## bare Cr2O3(01-12), reaction Cr(HCOO)* + HCOOH(g) → Cr(HCOO)2* + H* (on O) at a top Cr atom (originally bonded to 5 O), 1.32 nm² cell
HSE06-D3(BJ)//r2SCAN+rVV10 results
remark: not checked against measurements; a state may be metastable
reaction energy for uptake of the ligand: -1.65 eV

## indium gallium oxide (amorphous, 1 In per 5 Ga), O atom (bonded to 1 In and 2 Ga; 3.37 Å from the defect) at an O vacancy (charge +2; the missing O was bonded to 3 Ga; nearest metals Ga at 2.2 Å, Ga at 2.3 Å, Ga at 2.3 Å, Ga at 3.4 Å and In at 3.4 Å)
HSE06 on r2SCAN geometries results
remark: such values missed their lab check; a learned potential made the glass; the sign means little, as η is near 1
C_Q(¹⁷O): -5.65 MHz

## Ru(cyclo[CH2CHCHCHCHCH])(CO)3 adsorbed on Ru(10-15) precovered with 5.9 CO per nm², 1.69 nm² cell
rev-vdW-DF2 results
remark: this method missed its lab check on clean surfaces; an adsorbate's ring lies on the surface, and has nearly left its metal; an adsorbed state may be short-lived
formation energy w.r.t. Ru(s) + CH4(g) + H2O(g) + H2(g): 7.85 eV
change in adsorption energy relative to the clean surface (positive = weaker binding): 0.44 eV

## cyclo[CCCHCHCH]* -> CHCHCHCC* on Hf/N-terminated HfN(100)
harmonic transition-state theory on r2SCAN+rVV10//rev-vdW-DF2 results
remark: the same calculation in rev-vdW-DF2 missed its lab check on barriers; the saddle has no imaginary mode on a rigid slab; the barrier may be too low, as DFT didn't follow the whole path
log10 of the forward rate coefficient in s⁻¹ at 200 °C: 0.7
log10 of the forward rate coefficient in s⁻¹ at 300 °C: 2.9
log10 of the forward rate coefficient in s⁻¹ at 400 °C: 4.5
log10(k_rev/s⁻¹) at 300 °C: 6.1

## α-cristobalite SiO2(101) with 4.9 single silanols per nm², N atom (in C6H16HfN2O; bonded to 2 C and Hf; N-C 1.44 to 1.45 Å, N-Hf 2.16 Å) of the adsorbed product of the step O-Hf(NEtMe)3* + O → O-HfO(NEtMe)2* + NEtMe (earlier: Hf(NEtMe)4 binds at O-H and loses NEtMe as HNEtMe), coverage 0.61 per nm²
r2SCAN ΔSCF on r2SCAN+rVV10 geometries results
remark: its lab check passed, but had no case like this; the product may have lower forms; less sure, as electrons probably drifted into a level that the hole pulls down; about the mean of a spin-split line
N 1s BE (vs. E_vac of the adsorbate-free surface, one-point calibration to experiment): 403.74 eV

## Si0.5Ge0.5(100) surface with OH on the dimer Si and H on the dimer Ge, in a zigzag pattern along each row, band of the bend of GeH bonded to three Si (2 modes per cell) at the reacting site before the step O-H* + SiMe3(NMe2) → O-SiMe3* + HNMe2, computational cell 1.2 nm² in area
r2SCAN+rVV10 results
remark: one random arrangement of the alloy
mean harmonic wavenumber weighted by IR intensity: 563 cm⁻¹
vibrational wavenumber in the harmonic approximation with hydrogen exchanged for deuterium: 403 cm⁻¹

## indium zinc oxide (amorphous, 5 In per 1 Zn), O atom (bonded to 3 In; to 4 In without the defect; 2.00 Å from the defect) at an O vacancy (charge 0; the missing O was bonded to 3 In; nearest metals In at 2.3 Å, In at 2.3 Å, In at 2.4 Å, In at 2.8 Å and In at 3.2 Å)
LAK on r2SCAN geometries results
remark: such values missed their lab check; a learned potential made the glass
C_Q(¹⁷O): 4.07 MHz

## amorphous In-Ga-Zn oxide (In:Ga:Zn = 3:2:1), O atom (bonded to 1 In, 1 Ga and 1 Zn; 3.72 Å from the defect) at an O vacancy (charge +2; the missing O was bonded to 1 Ga and 3 Zn; nearest metals Zn at 2.4 Å, Zn at 2.5 Å, Zn at 2.6 Å, Ga at 2.7 Å and In at 3.1 Å)
r2SCAN results
remark: such values missed their lab check; a learned potential made the glass
C_Q(¹⁷O): 4.98 MHz
η (EFG): 0.43

## a-InGaZnO (In:Ga:Zn = 2:3:1), O atom (bonded to 1 In and 2 Ga; 3.29 Å from the defect) at an O vacancy with one H 2.5 Å away (charge -1; as H on metal; the missing O was bonded to 2 In, 1 Ga and 1 Zn; the metals nearest to the vacant site are In at 1.6 Å, Ga at 1.7 Å, Zn at 2.3 Å, In at 2.6 Å and In at 3.5 Å)
r2SCAN results
remark: not checked against measurements; a learned potential made the glass; metals trap two of the electrons, and in HSE06 such forms are almost never as stable as charge +1; without the cell's charged background, about 0.2 eV higher per unit of positive charge; with the core hole its sign may differ
initial-state O 1s core-level binding energy shift relative to the O average in the defect-free film: 0.28 eV
change in the atom's initial-state O 1s binding energy on introducing the defect: -0.27 eV

## CH3CH2O adsorbed on the (111) face of iridium after preadsorption of 1.9 C5H4CH3 groups per nm², slab area 1.61 × 10⁻¹⁴ cm² per cell
rev-vdW-DF2 results
remark: this method missed its lab check on clean surfaces; the clean surface's cell may differ in width
change in adsorption energy relative to the clean surface (positive = weaker binding): 0.11 eV

## Al(CH3)F* → Al(CH3)* + F* on Pt(111)
harmonic transition-state theory on optB88-vdW//rev-vdW-DF2 results
remark: the same calculation in rev-vdW-DF2 missed its lab check on barriers
log10 of the reverse reaction rate per site in s⁻¹ at unit coverages and 300 °C: 11.7

## Au monomer at an A step (square microfacet) on Mg(0001)
transition-state theory on RPBE with r2SCAN+rVV10's prefactor results
remark: the same calculation in r2SCAN+rVV10 missed its lab check on barriers; the adatom is metastable, as it's lower once it enters or rearranges the surface
per-path rate constant for interlayer hopping down the step at 25 °C: 1.5e+09 s⁻¹
per-path rate constant for interlayer hopping down the step at 100 °C: 5.9e+09 s⁻¹
per-path rate constant for interlayer hopping down the step at 250 °C: 2.9e+10 s⁻¹
per-path rate constant for interlayer hopping down the step at 400 °C: 7.2e+10 s⁻¹

## volume diffusion of Ni in fcc Rh
RPBE results
remark: the same calculation in r2SCAN missed its lab check
diffusion activation energy Q, including any defect formation: 3.19 eV

## reaction Ge(GeH3)(OH)2-GeH3 + OH⁻ (Ge-Ge cleavage, aqueous, Ge cluster model), 1 M etchant, 2 more waters treated explicitly, associative channel
ωB97M-V/SMD//B3LYP-D4 results
remark: this method missed its lab check
Gibbs free energy of the reactant complex relative to the separated reactants at 25 °C: -1.8 kJ/mol
free energy of the Ge–O bond-forming transition state TS1 relative to the isolated reactants at 25 °C: 26.5 kJ/mol
Gibbs free energy at 25 °C of adduct intermediate Int1 referenced to the infinitely separated reactants: 17.9 kJ/mol
relative Gibbs energy of TS2 (Ge-Ge cleavage, 25 °C, separated reactants = 0): 38.9 kJ/mol
Gibbs free energy change at 25 °C from the separated reactants to the second intermediate, with the bond broken and a new group bonded to the central atom: 37.6 kJ/mol
G(TS3, H transfer) − G(isolated reactants) at 25 °C: 60.2 kJ/mol

## C2H5SH(ads) on clean Ni(100), coverage 1.04 per nm², reacted: split into C2H5S (on Ni) and H (on Ni), 1 S-H bond opened
r2SCAN+rVV10 results
remark: this method missed its lab check; other products may be lower
energy change on reactive adsorption of the gas-phase molecule (negative if exothermic): -3.50 eV

## β-phase Si3N4 (0001) surface with areal densities of 6.0 NH2/nm² and 6.0 NH/nm², band of the Hf-N stretch of NH2 bonded to Hf (the higher in wavenumber of 2 such; one mode per cell) at the reacting site after the step N-HfCl2(NH2)* + NH3 → N-HfCl(NH2)2* + HCl (earlier: HfCl4 binds at N-H and loses Cl as HCl, then NH3 replaces the grafted group's Cl with NH2, releasing HCl), computational cell 1.5 nm² in area
r2SCAN+rVV10 results
remark: such values missed their lab check in r2SCAN+rVV10; the product may have lower forms; less sure, as it couples to atoms that were held
harmonic vibrational frequency: 545 cm⁻¹

## cubic AuAl2 (Fm-3m, cubic), vacancy-mediated Ga diffusion, on the Al sublattice, in a pair with one Al vacancy
RPBE on r2SCAN geometries results
remark: not checked against measurements
solute–vacancy binding energy (positive = attractive): 0.09 eV

## CH3I(ads) → CH3(ads) + I(ads) on Al/Cu-terminated η2-CuAl(001) in the b < c < a axis setting
rev-vdW-DF2 results
remark: not checked against measurements
reaction energy E_rxn, non-interacting separate adsorbates: -1.97 eV

## amorphous In-Ga oxide (In:Ga = 1:1), In atom (neighbours O at 2.01, 2.07, 2.13, 2.15 and 2.30 Å; nearest metal Ga at 3.03 Å; 2.38 Å from the defect) at an O vacancy (charge +2; the missing O was bonded to 3 In and 1 Ga; nearest metals In at 2.4 Å, In at 2.5 Å, Ga at 2.7 Å, In at 2.7 Å and Ga at 3.2 Å)
LAK ΔSCF on r2SCAN geometries results
remark: not checked against measurements; a learned potential made the glass; the structure isn't a minimum in HSE06; without the cell's charged background, about 0.2 eV higher per unit of positive charge
XPS chemical shift ΔE_b of the In 3d level relative to its mean in the defect-free film: 0.18 eV

## a 5-atom Pt cluster on hydroxylated monoclinic HfO2(-111), with 2.3 terminal OH and 2.3 bridging OH per nm², lowest form found, unreacted with the surface
r2SCAN+rVV10 results
remark: this method missed its lab check
binding energy per atom relative to isolated adatoms (positive = bound): 0.45 eV
adatom detachment energy (one atom, final state an isolated adatom): 0.56 eV
per-atom energy with the bulk metal as zero: 1.78 eV
average energy per atom needed to remove all atoms of the cluster from the surface to vacuum as free atoms: 4.33 eV

## InP (F-43m) with Hf on 3.12% of the In sites (6.1×10²⁰ cm⁻³), periodic array of neutral dopants, at the undoped r2SCAN+rVV10 lattice, no spin-orbit coupling
TASK on r2SCAN geometries results
remark: not checked against measurements
VBM shift upon doping, with host-core alignment: -0.097 eV
unfolded spectral weight of the valence band maximum: 93 %
Hf-projected weight of the valence-band edge: 1.8 %
minority-minus-majority spin splitting of the valence band maximum (VBM): 0.012 eV
E_C(doped) − E_C(undoped) with the host cores aligned: 0.045 eV
unfolded spectral weight of the conduction band minimum: 96 %

## amorphous LaAlO3, reaction Al-O + H2S → Al-SH + H-O of one molecule with one Al-O bond, at one 1.73 Å bond picked for a low transition state, with the attacked Al bonded to 4 O, and the leaving O to 2 Al and 1 La at angles of 114° and 138° to the bond
rev-vdW-DF2 on r2SCAN+rVV10 geometries results
remark: the same calculation in r2SCAN+rVV10 missed its lab check on reaction energies; a learned potential made the glass; other bonds change too; the search is unsure in glasses with a metal; the attacked bond doesn't fully break; includes a lasting rearrangement of the glass
energy of reaction from the separated gas molecule and glass, negative when energetically favored: 0.32 eV

## La2Hf2O7 glass, reaction Hf-O + H2 → Hf-H + H-O of one molecule with one Hf-O bond, at one 2.15 Å bond picked for a low transition state and for a low product, with the attacked Hf bonded to 6 O, and the leaving O to 2 Hf and 2 La at angles of 90°, 123° and 126° to the bond, in the product
r2SCAN+rVV10 results
remark: a learned potential made the glass; other bonds change too
d(Hf–O) between the attacked and leaving atoms: 3.86 Å
distance of the molecule's attacking hydrogen atom from the attacked hafnium atom: 2.10 Å
d(H_attacking–H_transferred): 2.39 Å
r(leaving O···transferred H): 1.00 Å

## rutile GeO2 (P42/mnm), interstitial Ag
r2SCAN with HSE06 band edges results
remark: a lower state may be missing; such peaks were too low in GaN
emission peak energy for radiative electron capture in charge state +2: 0.77 eV